Within DFT-r2SCAN, Hf3C2S (P63/mmc) is found to have a Hf-5d N(E_F) per eV per Hf atom of 0.25, a C-2p N(E_F) per eV per C atom of 0.033 and a S-3p N(E_F) per eV per S atom of 0.025.
Within DFT-r2SCAN, Co2RhS4 (Imma) is found to have a ratio of bulk to shear moduli (K/G) of 1.85, a longitudinal wave speed c_L of 5.94 km/s, a transverse sound velocity of 3.33 km/s, a Debye velocity of 3.71 km/s, a θ_D of 438 K and a theoretical minimum κ_L of 1.1 W/(m·K).
Within DFT-r2SCAN, Ca2Rh3AuSn4 (P-4m2) is found to have a Ca-3d N(E_F) per eV per Ca atom of 0.42, a Rh-4d N(E_F) per eV per Rh atom of 0.69, an Au-5d N(E_F) per eV per Au atom of 0.13, a Sn-5s N(E_F) per eV per Sn atom of 0.055 and a Sn-5p N(E_F) per eV per Sn atom of 0.51.
gahnite (ZnAl2O4) was studied in DFT-r2SCAN, where its E(VB) − E(VB−1) equals 0.00 eV.
Within r²SCAN+rVV10, C18H36I20N4 (P-1) is found to have an E(VB) − E(VB−1) of 0.00 eV.
Cs2LiFeH6 (P-3m1) was studied in DFT-r2SCAN, where its Bader volume averaged over Cs sites equals 38.4 Å^3, its Bader volume averaged over Li sites equals 3.4 Å^3, its Bader volume averaged over Fe sites equals 11.5 Å^3 and its Bader volume averaged over H sites equals 11.3 Å^3.
KIrIO6 (P312) was studied in DFT-r2SCAN, where its N_v at 300 K equals 8.8e+19 cm⁻³, its spacing between the uppermost valence band and the next one of like spin equals 0.47 eV and its absolute energy difference between the majority- and minority-spin VBMs equals 0.23 eV.
Dy3AlC (Pm-3m) was studied in DFT-r2SCAN, where its DOS at the Fermi level equals 0.12 per eV per atom.
Within DFT-r2SCAN, Sc4SnCBi (Cmcm) is found to have a lightness (L*) of 72, a CIELAB a* (+ red, − green) of 2, a b* value of 3 and a chroma in the CIE L*a*b* colour space of 3.
VFeZn (I4mm) was studied in DFT-r2SCAN, where its volume-normalized absorption cross section of a small nanosphere in water (400–700 nm) equals 12 μm²/μm³ and its volume-normalized absorption cross section of a small nanosphere in water (700–1350 nm) equals 3.7 μm²/μm³.
Within DFT-r2SCAN, BaCeTcN4 (P21/m) is found to have a spacing between the uppermost valence band and the next one of like spin of 1.97 eV.
Within DFT-r2SCAN, Ba2Au4GaSn3 (P-4m2) is found to have a Bader volume averaged over Ba sites of 26.8 Å^3, a Bader volume averaged over Au sites of 27.8 Å^3, a Bader volume averaged over Ga sites of 19.5 Å^3 and a Bader volume averaged over Sn sites of 23.8 Å^3.
Within r²SCAN+rVV10, C22H16Cd2N6O8 (P-1) is found to have an effective mass of holes at 12° to the a-axis of 4.2 m₀ and an effective mass of holes at 13° to the ab-plane normal of 6.8 m₀.
Cu6AlSn (Pmm2) was studied in DFT-r2SCAN, where its plasma frequency ω_p equals 7.79 eV, its v_F,rms equals 10.3 ×10⁵ m/s, its ρ·λ equals 8.64 ×10⁻¹⁶ Ω m², its ω_p,min equals 7.38 eV, its ħω_p (max) equals 8.34 eV and its best-axis ρλ equals 7.92 ×10⁻¹⁶ Ω m².
Cs2UCd2As4 (C2/m) was studied in r²SCAN+rVV10, where its formation energy per atom equals -0.59 eV/atom.
Within DFT-r2SCAN, ordered Hf0.25Zr0.75Rh (P4/mmm) is found to have a cell volume per atom of 17.6 Å³/atom.
Sr3H5Cl (Cmcm) was studied in DFT-r2SCAN, where its electron effective mass m* equals 1.10 m₀.
Within DFT-r2SCAN, Zr5NbN6 (C2/m) is found to have a Bader volume averaged over Zr sites of 11.2 Å^3, a Bader volume averaged over Nb sites of 12.8 Å^3 and a Bader volume averaged over N sites of 12.2 Å^3.
Within DFT-r2SCAN, YScRuIn (P4mm) is found to have a cell volume per atom of 21.2 Å³/atom.
Within DFT-HSE06, C16H24Mn2N2O10 (P-1) is found to have a computed bandgap energy of 4.45 eV.
Na3Ga(HPO4)(PO4)(OH) (C2/m) was studied in DFT-r2SCAN, where its elastic modulus c44 equals 31.7 GPa, its elastic modulus c55 equals 39.8 GPa, its elastic modulus c66 equals 28.9 GPa, its elastic modulus c15 equals 8.2 GPa, its elastic modulus c25 equals 3.7 GPa and its elastic modulus c35 equals 2.7 GPa.
Within DFT-r2SCAN, BaPtIn3 (I4mm) is found to have a formation energy per atom of -0.69 eV/atom.
K2LaPaSe4 (P2/m) was studied in r²SCAN+rVV10, where its plasma frequency ω_p equals 0.87 eV, its v_F,rms equals 1.71 ×10⁵ m/s, its ρ·λ equals 122 ×10⁻¹⁶ Ω m², its ω_p,min equals 0.76 eV, its ħω_p (max) equals 0.92 eV and its best-axis ρλ equals 103 ×10⁻¹⁶ Ω m².
The 193Ir Mössbauer spectrum of Mg7Ir2Au2 (P-1) was studied in DFT-r2SCAN, where its Ir Mössbauer isomer shift with respect to iridium metal equals 0.92 mm/s.